Simulation summary

We ran r²SCAN+rVV10 on the band of the O-H stretch of weakly hydrogen-bonded OH bonded to Hf and Si (mixed with the O-H stretch of hydrogen-bonded OH bonded to Si; one mode per cell) at the reacting site after the step O-HfCl3* + HCOOH → O-HfCl2(O2CH)* + HCl (earlier: HfCl4 binds at O-H and loses Cl as HCl) on α-cristobalite SiO₂(101) with a single-silanol density of 4.9 nm⁻² (supercell cross-section 1.6 nm²) (remark: not checked against measurements; the product may have lower forms) and found that its per-cell infrared absorption intensity for light polarized normal to the surface is 42 km/mol.